Simulation summary

Formula	Symmetry	System	Theory	Calculated smallest valence-to-conduction band gap at the same k-point [eV]	expt.
LuCaNa$_3$Se$_4$	P$\bar{4}$3m	-	DFT-PBEsol	2.539	-
GaSe (gallium monoselenide)	-	nanosheet, +1.5% uniaxial strain along a shortest lattice vector, other dimensions held	HSE06@PBE	2.700	-
GeBiSbTe₄	R3̄m	under uniaxial strain of +1% in the [11̄00] direction	rVV10	0.352	unstrained GeBiSbTe4 (trigonal, R-3m): band gap 0.2 eV
In3BN4	Pm	-	PBE0@PBE	1.666	-
BaPbSn2O6	P4/mmm	+1.6% uniaxial strain along [110], other dimensions held	DFT-PBEsol	1.608	-
NbTaO$_5$	Pmc2$_1$	+1.5% uniaxial strain along [010]	DFT-PBE	2.692	-
AlSc$_2$N$_3$	C2/c	-	DFT (LDA)	1.435	-
Al$_3$LuO$_6$	R3	-	PW91	5.284	-
BiSbTe$_3$	-	nanosheet	TPSS	1.081	-
Ga3AlP4	Amm2	-0.75% biaxial strain in the (001) plane	DFT-PBEsol	1.512	-
Na2H2OTe	Pm	-	HSE06@PBE	2.513	-
SnGeSi$_4$	Imm2	-	HSE03	0.713	-
NbCu$_3$Se$_2$S$_2$	Cmm2	-	DFT-HSE06	2.884	-
CaH$_2$O$_2$	P$\bar{3}$m1	+1.5% biaxial strain in the (0001) plane, other dimensions held	GW (G0W0 from LDA)	6.820	-
Al$_2$AsP	R3m	-	GW (G0W0 from PBE)	2.965	-
CsCl-type rubidium iodide	Pm$\bar{3}$m	-	GW (G0W0 from PBE)	5.469	RbI (rocksalt, Fm-3m): band gap 6.1 eV